* Co7Cu in Fm-3m: LDA (VWN) net moment 1.4 μB per atom